Simulation summary

compound	symmetry	system	functional	remark	result
alpha-quartz silicon(IV) oxide	P3221	Cd substituting for Si, charge -2, atom: Si with 4 O at 1.56 to 1.65 Å, 3.2 Å from the defect	DFT-r2SCAN	-	QTAIM atomic charge of Si in the ground state 3.20 e; shift in the QTAIM atomic charge of Si from its value in the defect-free crystal -0.03 e
chlorine-passivated Si(100)-2×1 surface with a single Cl on every dimer atom	-	surface Si atom (bonded to 3 Si, and to C of the adsorbate; 1.9 Å below the adsorbate-free surface's top heavy atom) beside reacted GaMe3 (split into C2H6ClGa (with Cl from the slab, with no bond to the surface) and CH3 (on Si)), adsorbed at an areal density of 0.85/nm²	r2SCAN on r2SCAN+rVV10 geometries	other products may be lower	atoms-in-molecules (AIM) charge on Si in the ground state 0.90 e; final-state Bader charge of Si, including the core-hole charge -0.65 e